Computed values

compound & symmetry & case & theory & remark & conduction-band effective mass [m_0] \\
\hline
Ba2ZrTiO6 & Pmm2 & -3% biaxial strain in the (001) plane & GGA-PBE & - & 0.69 \\
Al3PAs2 & Imm2 & - & GGA-PBEsol & doubtful & 0.31 \\
Ti2Si3C5 & P3m1 & at 4 GPa & GLLB-SC & - & 0.82 \\
SnSi11 & Cm & -2.25% uniaxial strain along [001], other dimensions held & LDA & doubtful & 0.29 \\
NaSbSeTe & P3m1, #156 & - & GGA-PBE & doubtful: it relaxed to a cell whose proportions differ from the given one's by over 8% & 0.24 \\
BaHf$_2$O$_6$Pb & P4/mmm, #123 & under 10 GPa & GGA-PBEsol & - & 0.82 \\
Ga2GeSiO7 & Cm & - & AM05 & - & 0.33 \\
HfMgO$_6$PbTi & F$\bar{4}$3m, #216 & - & GGA-PBEsol & - & 0.45 \\
ordered In$_{0.75}$Al$_{0.25}$N & Pm, #6 & - & GGA-PBE & doubtful: the gap is so narrow that the bands may be inverted & 0.06 \\
HLiO & P4/nmm, #129 & (001) biaxial strain, ε = -1% & r2SCAN+D4 & - & 0.67 \\
ordered Si$_{2.5}$Ge$_{0.5}$N$_4$ & Cc, #9 & uniaxial strain ε = -0.8% along [100] & r²SCAN & - & 0.50 \\
AlGa$_5$N$_6$ & Pm, #6 & - & GGA-PBEsol & - & 0.19 \\
ordered Sc$_{0.8}$Ga$_{0.2}$N & Immm, #71 & same cell size and shape as Sc$_4$InN$_5$ & GGA-PBEsol & - & 0.30 \\
BaHfO$_6$SrTi & Cm, #8 & - & GGA-PBE & doubtful: the cell may not be fully relaxed & 0.67 \\
ordered Sn$_{0.5}$Si$_{0.5}$C & P3m1, #156 & - & GGA-PBE & - & 0.34 \\
ordered Mg$_{0.75}$Zn$_{0.25}$O & Cmmm, #65 & -2.4% strain along [010], no Poisson relaxation & GGA-PBE & - & 0.31 \\